We ran r2SCAN0 on CdSnGeO4 (Pmc21) and found that its calculated bandgap energy is 2.19 eV.
We ran rVV10 on monoclinic Li2PbGeTeS2Se (Cm, monoclinic) (remark: doubtful) and found that its orientationally averaged effective hole mass (harmonic average) is 0.723 mₑ.
We ran PET-MAD-S 1.6+D3(BJ) (machine-learned potential) on BaCu2GeSe4 (I222) (+1.5% biaxial strain in the (001) plane) and found that its mean atomic volume is 25.6 Å³ per atom.
When tetragonal TiNiCuSi2 (I-4m2, tetragonal) is calculated with PBEsol (remark: without LO-TO splitting), the ω_max(Γ) is 567 1/cm.
When Li4RaSb2 (R-3m) (-0.5% biaxial strain in the (0001) plane) is calculated with HSE06, the cell length a is 4.765 Å, the c-axis length is 26.93 Å, the crystallographic density Dx is 4.677 g/cm3, the nearest-neighbor distance averaged over all atoms is 2.916 Å, the min. Sb–1NN distance is 2.770 Å and the longest Sb–neighbour distance in the first coordination sphere is 3.017 Å.
We ran PBEsol on rhombohedral Ta4W (R-3m, rhombohedral) (uniaxial strain ε = -4.5% along [11-20]) (remark: without LO-TO splitting) and found that its ω_max(Γ) is 183 1/cm.
When tetragonal BaAuSi3 (I4mm, tetragonal) is calculated with AM05, the mean atomic volume is 20.1 Å³ per atom.
When WC-type RuB is calculated with MS2, the basal-plane ρλ is 8.158 10⁻¹⁶ Ω m² and the ρ0 × λ (∥ c) is 25.37 10⁻¹⁶ Ω m².